Ni4Ir4Ge3Si5 (Pm), +1.8% shear strain between [100] and [001]
functional: PBEsol
mean distance to the closest neighbouring atom: 2.355 Å
min. Ni–1NN distance: 2.274 Å
maximum first-shell bond length around nickel: 2.958 Å

copper aluminum telluride (CuAlTe2) (R-3m)
functional: PET-OMAD-S (machine-learned potential)
volume: 21.7 Å^3/atom